Compound; Symmetry; System; Method; Remark; Result
Br-atom loss on electron ionization of gaseous MoO₂ClBr (products: MoO₂Cl⁺ + Br + 2 e⁻); -; -; CCSD(T)//ωB97X-D3(BJ); "not checked against measurements; some of this molecule's thresholds have a large triples correction"; thermochemical reaction threshold ΔE(0 K) 12.86 eV
5-layer stack of WS2 in AbA CaC AbA BcB CaC stacking; -; stacking listed bottom to top, anions in uppercase; rev-vdW-DF2 with spin-orbit coupling; not checked against measurements; "conduction-band minimum (CBM) located 0.53 of the way from Γ to K, measured from the upper-surface vacuum level -4.524 eV; CBM weight on layer 1 from the bottom 15 %; CBM weight on layer 2 from the bottom 45 %; CBM weight on layer 3 from the bottom 29 %; CBM weight on layer 4 from the bottom 10 %; CBM weight on layer 5 from the bottom 2 %"
wurtzite ZnO; P63mc; N on O's site next to a vacancy of Zn, charge 0, spin 1/2, about C1 symmetry, nucleus: Zn with 3 O at 1.96 to 2.02 Å and 1 N at 1.99 Å, 1.99 Å from the atom with the most spin; PBEsol on HSE06 geometries; "this charge is never the stable one; the isotropic part lacks core polarization"; "isotropic part of the zinc-67 hyperfine coupling -7.64 MHz; axial component (A∥ − A_iso)/2 of the ⁶⁷Zn hyperfine tensor 2.27 MHz"
Si; Fd3̄m, No. 227; ordered alloy with indium at a site fraction x = 1/16 on the silicon sublattice, neutral Si₁₅In supercell, space group F4̄3m, (111)[112̄] shear, all other stress components relaxed; DFT (r2SCAN); -; "interatomic distance of the most elongated Si-In neighbor pair at 0% applied shear strain 2.508 Å; interatomic distance of the most elongated Si-In neighbor pair at 1.4% applied shear strain 2.509 Å; interatomic distance of the most elongated Si-In neighbor pair at 3.5% applied shear strain 2.512 Å; interatomic distance of the most elongated Si-In neighbor pair at 7% applied shear strain 2.518 Å; interatomic distance of the most elongated Si-In neighbor pair at 10.5% applied shear strain 2.525 Å; interatomic distance of the most elongated Si-In neighbor pair at 14% applied shear strain 2.533 Å"
amorphous indium gallium oxide (In:Ga = 1:1 in atomic ratio) with interstitial hydrogen; -; In–H configuration (1.76 Å), 2.65 Å between H and the closest O, charge state q = -1; DFT (r2SCAN); "a learned potential made the glass; this method's wavenumbers just missed their lab check"; "frequency of the highest harmonic H mode 1641 1/cm; net charge on H by Bader partitioning -0.37 e"
splitting of Si(OSiH₃)₂(CH₃)–OSiH₃ (a cluster mimicking low-k organosilica) at the Si–O bond by H₂PO₄⁻ under aqueous conditions; -; 1 M etchant, 3 more waters treated explicitly, associative channel; LC-ωPBE-D3(BJ)/SMD//B3LYP-D4; this method missed its lab check; "Gibbs free energy barrier at 25 °C (largest rise from the reactants or any preceding minimum) 74.3 kJ mol⁻¹; lg(k/s⁻¹) per bond from Eyring theory at 25 °C and c(etchant) = 1 mol/L -0.2"
bare W(110); -; "reaction MoOF4 → MoF4* + O* at a full inhibitor layer of aniline (bound by aniline → C6H6N* + ½ H2; 2.0 per nm²), less one molecule per cell,, 1.48 nm² cell"; r2SCAN+rVV10; -; "transition-state Mo–O distance (reacting atoms) 2.43 Å; transition-state Mo–W distance (reacting atoms) 2.50 Å; transition-state O–W distance (reacting atoms) 2.02 Å"
gaseous SiH2; -; name: silylene; ωB97M-V//ωB97X-D3(BJ); not checked against measurements; "VEA 0.94 eV; vertical photodetachment energy of the anion 0.96 eV"
gas-phase reaction GeH3(NH2) → GeH2(NH2) + H; -; -; r2SCAN-D4//PBE0-D3(BJ); -; bond dissociation enthalpy at 298 K 323.6 kJ mol⁻¹
Al; Fm3̄m, No. 225; O–vacancy complex, exposed to O₂ gas at 1 bar, equilibrium vacancy population, compound formation suppressed; DFT (r2SCAN); "not checked against measurements; beyond the dilute limit, so only a formal value"; "log10 of the oxygen solubility (atoms per host atom) at 100 °C 35.1; log10 of the oxygen solubility (atoms per host atom) at 400 °C 17.7; log10 of the oxygen solubility (atoms per host atom) at 800 °C 9.8"
amorphous HfO₂ film surface with an areal OH density of 6.7/nm²; -; "reaction C6H13S* + H* → HexSH at a full inhibitor layer of hexanethiol (bound by HexSH + OH* → C6H13S* + H2O; 4.2 per nm²), 1.19 nm² supercell"; transition-state theory on ωB97M-V//r2SCAN+rVV10; "r2SCAN+rVV10 missed its lab check on layers' densities and losses; one patch of a glass that a learned potential made; the loss may only thin the layer"; "log10 of the site-normalized net reaction rate in s⁻¹ at 150 °C, with competing channels neglected 3.4; log10 of the site-normalized net reaction rate in s⁻¹ at 250 °C, with competing channels neglected 6.4; log10 of the site-normalized net reaction rate in s⁻¹ at 350 °C, with competing channels neglected 8.3; log10 of the site-normalized net reaction rate in s⁻¹ at 450 °C, with competing channels neglected 9.5"
the fifth transition state in the aqueous cleavage of the Si-N bond of Si(NH2)2F-NHSiH3 (a cluster model of silicon nitride) by HF2⁻; -; "2 further explicit waters, etchant at 1 mol/L, associative path; at this point: H transfer"; ωB97M-V/SMD//B3LYP-D4; -; "WBI of the Si–N bond to the leaving group 0.39; IAO partial charge of the central Si 1.86 e; q_IAO(leaving N) -0.93 e"
InGaZnO₄ in a low-density amorphous state at 5.24 g/cm³; -; "Zn atom (bonded to 4 O; 3.17 Å from the defect) at an O vacancy (charge +2; the missing O was bonded to 2 In and 1 Zn; nearest metals In at 2.0 Å, In at 2.1 Å, Zn at 2.3 Å, Ga at 3.1 Å and Zn at 3.2 Å)"; DFT (r2SCAN); "such values missed their lab check; a learned potential made the glass; includes a lasting rearrangement of the glass"; "nuclear quadrupole coupling constant C_Q of ⁶⁷Zn 27.5 MHz; quadrupolar asymmetry 0.45"
gaseous IrH2Cl2⁻; -; singlet, anion of: dichlorodihydridoiridium; ωB97X-D3(BJ); -; "iridium–hydrogen distance (centre to ligand) 1.530 Å; iridium–chlorine distance (centre to ligand) 2.330 Å; θ(Cl–Ir–Cl) 167 degrees; minimum bond angle θ(Cl–Ir–H) 94 degrees; maximum Cl–Ir–H valence angle 95 degrees; θ(H–Ir–H) 88 degrees"
bare Ru(0001); -; "reaction CoCp(CO)2 → Co(C5H5)(CO)* + CO* (CoCp(CO)2 = dicarbonyl(cyclopentadienyl)cobalt) at a full inhibitor layer of acetylacetone (enol) (bound by Hacac → C5H7O2* + ½ H2; 2.5 per nm²), 1.57 nm² cell"; optB88-vdW//r2SCAN+rVV10; "not checked against measurements; the inhibitors move aside, over an unknown barrier"; reaction energy from the separated reactants to the adsorbed products -1.54 eV
oxidation of the Si–H bond in the SiGe cluster model Si(GeH₃)(SiH₃)₂–H by H₂O₂ in aqueous solution; -; oxidation by a one-step mechanism, 1 mol dm⁻³ etchant, 3 explicit water molecules added; r2SCAN-D4/SMD//B3LYP-D4; "this method missed its lab check; the change with temperature is unreliable; B3LYP-D4 and ωB97M-V disagree, so the saddle may be misplaced"; lg(k/s⁻¹) per bond from Eyring theory at 80 °C and c(etchant) = 1 mol/L -3.3